Simulation summary

Compound; Space group; System; Method; Remark; Result
MgZn3Se4; P-43m; Pd on Mg's site, an ordered alloy; r²SCAN with HSE06 band edges; "less sure for a partly filled d or f shell; the host's gap may be too narrow"; "(0/+1) level relative to the valence band maximum 0.76 eV; (0/+1) level's depth below the conduction band minimum 1.88 eV; (-1/0) level relative to the valence band maximum 1.59 eV; (-1/0) level's depth below the conduction band minimum 1.05 eV"
reaction dmap* → CH3CHCH2N(CH3)CH3* + O* on Ni/Si-terminated NiSi(010) (axes b < a < c); -; dmap: 1-dimethylamino-2-propoxide; r²SCAN+rVV10//rev-vdW-DF2; not checked against measurements; reaction energy with each species adsorbed separately -1.32 eV
Ti diffusion along the Σ5 (001) twist grain boundary in bcc Mo; -; -; RPBE; the same calculation in r2SCAN missed its lab check; E_seg relative to the most stable bulk Mo site (negative = bound) 0.12 eV
adsorbate-free Rh(111); -; "band of the skeletal bend at CH bonded to two C and Rh (mixed with the antisymmetric Rh-C stretch of CH bonded to two C and Rh; Rh-C stretch of CH bonded to two C and Rh; the 3rd highest in wavenumber of 3 such; one mode per cell) at the reacting site after the step RuCp2 → Ru(C5H5)* + C5H5*, A_cell = 1.0 nm²"; rev-vdW-DF2; "not checked against measurements; the product may have lower forms"; absolute IR intensity A per cell (E-field perpendicular to the surface) 0.0 km/mol
GaP:Ge (F-43m, N_Ge = 3.9×10²⁰ cm⁻³, 1.56% of P sites); -; periodic neutral impurities, r2SCAN lattice of the undoped host; r2SCAN meta-GGA; the same calculation in HSE06 missed its lab check; Δm*_opt/m*_opt due to SOC (undoped host, rigid bands, same p) 7 %
amorphous indium-gallium oxide (2:1 In:Ga); -; In atom (bonded to 6 O at 2.06 to 2.47 Å), no defects, quench #3; r2SCAN meta-GGA; "such values missed their lab check, which had only other elements; a learned potential made the glass; the sign means little, as η is near 1"; "nuclear quadrupole interaction constant C_Q(¹¹⁵In) 257 MHz; electric field gradient asymmetry parameter 0.90"
SiCl4 adsorbed on Si-terminated CoSi2(111) precovered with 1.3 iPr-amd per nm²; -; 1.49 nm² cell, iPr-amd: N,N'-diisopropylacetamidinate; RPBE//rev-vdW-DF2; "the same calculation in rev-vdW-DF2 missed its lab check on clean surfaces; the clean surface's cell may differ in width"; adsorption energy difference from the bare surface (positive if weaker) 0.05 eV
dissociation of adsorbed N2H4 into 2 adsorbed NH2 on Ir(211) with 9.1 preadsorbed NH per nm²; -; lateral cell area: 1.09 nm²; optB88-vdW//rev-vdW-DF2; "the same calculation in rev-vdW-DF2 missed its lab check on clean surfaces' barriers; the barrier may be too high, as the path starts above the reactants' lowest state; the saddle has no imaginary mode on a rigid slab; the layer rearranges into a higher form than its reference, and a lower one may exist; the barrier may be too low, as DFT didn't follow the whole path"; "intrinsic activation energy of the surface step, from the adsorbed reactant 0.97 eV; change in transition-state energy from the clean surface, with both energies relative to the gas 1.57 eV"
Si(100)-(2×1), with one H on each dimer atom; -; "etch step H(g) → H (on the site's neighbour Si), with the surface's Si-Si parted (the first reaction of H• near the Sn-Si back bond of (*Si)2(*SiH)SnH; Sn in place of the reacting Si atom), 1.18 nm² cell"; r²SCAN+rVV10; "this method missed its lab check on barriers; another bond may react more easily; no saddle was found; semilocal DFT tends to lower or remove radicals' barriers"; energy barrier measured from the path's initial state 0.00 eV
layered hexagonal (held flat) GaN with Ca on 8.33% of the cation sites and Si on 8.33% of the cation sites; -; clamped to the wurtzite phase's (0001) plane at -2% biaxial strain, one quasi-random Ga40Ca4Si4N48 cell; r²SCAN+rVV10; not checked against measurements; "a-axis length 3.137 Å; cell parameter c 5.511 Å"
B/P co-doped amorphous silica (3 B and 2 P per 14 Si, Si28B6P4O75 supercell); -; reaction Si-O + HCl → Si-Cl + H-O of one molecule with one Si-O bond, averaged over 3 representative bonds; r²SCAN+rVV10; "barely checked against measurements; the glass is a bond-switching model; probably about 0.2 eV too low, to judge by coupled cluster on molecules; at some sites the attacked bond doesn't fully break"; "reaction barrier measured from the free molecule and the empty glass 1.53 eV; E_TS − E(lowest state of the molecule beside the bond) 1.96 eV"
tantalum monocarbide (TaC); Fm-3m, cubic; unsupported 0.47-nm-thick nanosheet with (110) faces, made, 3-layer slab; r2SCAN meta-GGA; magnetic here, unlike the bulk, perhaps spuriously; "max. site magnetic moment 0.22 μ_B; minimum local magnetic moment (negative if antiparallel to the largest) -0.03 μ_B; sum of local magnetic moments per 6-atom cell 0.39 μ_B"
free-standing (010) slab of polar orthorhombic (Pca21) HfO2 with 6 cation layers; -; polar axis [001], NH3-covered surfaces (2 NH3/26 Å² each); r²SCAN+rVV10; "not checked against measurements; the lowest empty level may be a vacuum state; sensitive to the arrangement of H; the k-mesh can miss a band edge"; electron affinity averaged over both surfaces 0.45 eV
niobium(IV) carbide (NbC); Fm-3m, cubic; vacancy-mediated migration of Pd, replacing niobium, with a niobium-site vacancy as its partner; r2SCAN meta-GGA; not checked against measurements; E_b(solute–vacancy), with E_b > 0 for attraction 0.11 eV
HF-modified β-Ga2O3(010) (5.8 HF nm⁻² adsorbed, hydroxylated starting surface with terminal/bridging OH = 5.8/5.8 nm⁻²); -; reaction HF(g) → HF(surface, split or whole), A = 1.37 nm² per surface cell; RPBE//r²SCAN+rVV10; "not checked against measurements; the starting surface has a lower form"; "average reaction energy from zero to this coverage -0.72 eV; mean reaction energy between 4.4 nm⁻² and this coverage -0.67 eV"
wet-etch step in which aqueous HF2⁻ breaks the Si-O bond of the SiO2 cluster model Si(OSiH3)(OH)2-OSiH3; -; 1 M etchant, 2 more waters treated explicitly, associative channel; LC-ωPBE-D3(BJ)/SMD//B3LYP-D4; "this method missed its lab check; the change with temperature is unreliable"; log₁₀(k_TST/s⁻¹) per bond (80 °C, [etchant] = 1 M) 3.8
amorphous In-Zn oxide (In:Zn = 2:1); -; "O atom (of a hydroxyl; neighbours In at 2.25 Å (which has 5 O), In at 2.29 Å (6 O), In at 2.32 Å (6 O); H at 0.971 Å; 0.97 Å from the defect) at interstitial H (charge +1; as a hydroxyl; nearest metals Zn at 2.4 Å, In at 2.6 Å, Zn at 2.8 Å, In at 2.9 Å and In at 2.9 Å), 1 eV broadening, energy scale calibrated to ZnO's measured peak"; LAK with a full core hole on r²SCAN geometries; "not checked against measurements; a learned potential made the glass"; "O K-edge XAS peak cross-section (1st of 3 peaks) 1.27 Mb; O K-edge XAS peak cross-section (peak 2 of 3) 1.02 Mb; oxygen K-edge X-ray absorption cross section at peak 3 of 3 0.49 Mb"
zinc-blende boron nitride; -; complex formed by a Si-for-B substitution and a Si-for-B substitution, charge +1, spin 1/2, about C2v symmetry, nucleus: N with 2 B at 1.52 Å and 2 Si at 1.71 Å, 1.71 Å from the atom with the most spin; DD-PBE0 on HSE06 geometries; -; "a_iso(¹⁴N) 40.4 MHz; ¹⁴N dipolar HFCC A_dip (A∥ = A_iso + 2A_dip) 4.32 MHz; ¹⁴N NQCC -0.93 MHz; net spin within the atom's Voronoi cell 0.089 electrons"
monoclinic ZrO2(-111) hydroxylated to 4.5 bridged OH groups/nm²; -; N atom (bonded to 3 F, and to Zr of the surface) of intact adsorbed NF3, surface coverage 0.75 nm⁻²; r²SCAN ΔSCF on r²SCAN+rVV10 geometries; "its lab check passed, but had no case like this; at best metastable, as a reacted form is lower; less sure, as electrons probably drifted into a level that the hole pulls down; functionals disagree widely"; N 1s BE (vs. E_vac of the adsorbate-free surface, one-point calibration to experiment) 412.17 eV
(Zn, Zr) co-doped layered hexagonal AlN with 8.33% Zn and 8.33% Zr on the cation sites, layers held flat; -; -3% biaxial strain relative to the wurtzite phase's (0001) plane, one Al40Zn4Zr4N48 SQS cell; r²SCAN+rVV10; not checked against measurements; total energy relative to the wurtzite-structure film 584.1 meV per formula unit
a single Co adatom on Pt(111) with a quarter monolayer of C; -; -; r²SCAN+rVV10; the added element's arrangement is assumed; "shortest distance to an C atom at the most stable adsorption site 1.85 Å; z_ad − z_top(clean) at the lowest-energy site 0.94 Å; Bader charge at the preferred adsorption site 0.73 e; abs(m_s) of the adatom from Hirshfeld partitioning, lowest-energy adsorption site 2.10 μ_B"
aqueous-phase hydrolysis of the Ge-O linkage by water in the Ge(OH)3-OGe(OH)3 cluster representing GeO2; -; in neat water with 2 additional explicit waters, associative route; ωB97M-V/SMD//B3LYP-D4; "this method missed its lab check; the change with temperature is unreliable"; "ΔG‡(80 °C, largest rise from reactants or any earlier minimum) 71.6 kJ mol⁻¹; log10 of the reaction rate per bond in 1/s from the Eyring equation for pure water at 80 °C 2.3; ΔG‡(160 °C, largest rise from reactants or any earlier minimum) 89.3 kJ mol⁻¹; log10 of the reaction rate per bond in 1/s from the Eyring equation for pure water at 160 °C 2.2"
single Ti atom adsorbed on Cu(110) at a biaxial strain of −1.5%; -; -; transition-state theory on PBEsol with r²SCAN+rVV10's prefactor; "not checked against measurements; only a scale, as the barrier is under 3 kT"; "jump rate per path along the easiest diffusion direction at 250 °C 1.5e+11 s⁻¹; jump rate per path along the easiest diffusion direction at 400 °C 2.9e+11 s⁻¹"
α-Al2O3(0001) (hydroxylated, bridging OH: 15.3 nm⁻²); -; "band of the O-H stretch of weakly hydrogen-bonded OH bonded to two Al (the higher in wavenumber of 2 such; 2 modes per cell) at the reacting site after the step Ru(chd)(CO)3 → Ru(chd)(CO)2* + CO (chd = 1,3-cyclohexadiene), A_cell = 1.4 nm²"; rev-vdW-DF2; the product may have lower forms; mean length of the bonds involved in the stretch 0.968 Å
a Si dangling bond (backed by three O) with As in place of the Si near the interface of SiO2 on Si0.75Ge0.25(001) strained to Si; -; 3.6 Å into the amorphous SiO2 from interface 2; HSE06 hybrid DFT; one site in one model; "M_tot (spin) for charge state 0 0.00 μ_B; d(As–O), shortest bond of the As atom, q = 0 1.759 Å; IAO partial charge on As (charge state 0) 1.35 e"
bare W(110); -; "band of the C-H stretch of CH3 bonded to Si and W (the lower in wavenumber of 2 such; 2 modes per cell) at the reacting site after the step SiMe3(NMe2) → SiMe3* + NMe2*, 1.1 nm² cell"; DFT (PBEsol); "such values missed their lab check in r2SCAN+rVV10; the product may have lower forms"; intensity-weighted band centre (harmonic) 2387 cm-1
α-cristobalite SiO2(101) with 4.9 single silanols per nm²; -; band of the O-H stretch of OH bonded to Si (one mode per cell) at the reacting site before the step Hf-O-H* + TiCl4 → Hf-O-TiCl3* + HCl (earlier: HfCl4 binds at O-H and loses Cl as HCl, then H2O replaces the grafted group's Cl with OH, releasing HCl (three times)), 1.6 nm² cell; DFT (PBEsol); "not checked against measurements; rough, from few k-points"; IR intensity per cell summed over both in-plane directions 200 km/mol
(0001) face of wurtzite-structure ZnO after hydroxylation, carrying 5.6 OH bridges per nm²; -; "surface Zn atom (bonded to 3 O, and to I of the adsorbate; 1.2 Å below the adsorbate-free surface's top heavy atom; one of 2 alike) beside reacted SiH2I2 (split into SiH2 (on O) and 2 × I (on Zn)), surface coverage 0.92 nm⁻²"; r²SCAN ΔSCF on r²SCAN+rVV10 geometries; "its lab check passed, but had no case like this; the slab has an unscreened polarization field; the slab's own field lowers the top's lines by roughly 0.2 eV against the substrate's; its calibration, in a metal, may not carry over; other products may be lower"; Zn 2p3/2 BE (vs. E_vac of the adsorbate-free surface, one-point calibration to experiment) 1024.40 eV
Ti; P63/mmc; dissolved Li; RPBE on r²SCAN geometries; "the same calculation in r2SCAN missed its lab check on differences between solutes; this route is in doubt"; equilibrium activation energy for diffusion by the vacancy mechanism, relative to its most stable site 2.54 eV
amorphous indium-gallium oxide (1:1 In:Ga); -; "In atom (bonded to 6 O; 3.41 Å from the defect) at interstitial H (charge +1; as a hydroxyl; nearest metals In at 2.6 Å, In at 2.6 Å, In at 3.0 Å, In at 3.4 Å and In at 3.4 Å)"; HSE06 on r²SCAN geometries; "such values missed their lab check, which had only other elements; a learned potential made the glass"; nuclear quadrupole interaction constant C_Q(¹¹⁵In) 251 MHz
non-crystalline In–Ga–Zn oxide with [In]:[Ga]:[Zn] = 2:1:3; -; "O atom (bonded to 1 In and 3 Zn; to 1 In and 2 Zn without the defect; 2.96 Å from the defect) at interstitial H (charge -1; as a hydroxyl; nearest metals Zn at 2.3 Å, Zn at 2.3 Å, Zn at 2.5 Å, Zn at 2.6 Å and Zn at 2.8 Å)"; LAK on r²SCAN geometries; "such values missed their lab check; a learned potential made the glass; metals trap two of the electrons, and in HSE06 such forms are almost never as stable as charge +1; includes a lasting rearrangement of the glass"; NQCC C_Q for ¹⁷O 2.25 MHz
diffusion of the pair of substitutional Sb and a vacancy on Si sites along the (103)[010] symmetric tilt grain boundary in C11b MoSi2; -; -; RPBE; not checked against measurements; point-defect segregation energy from bulk MoSi2 (negative if exothermic) -1.22 eV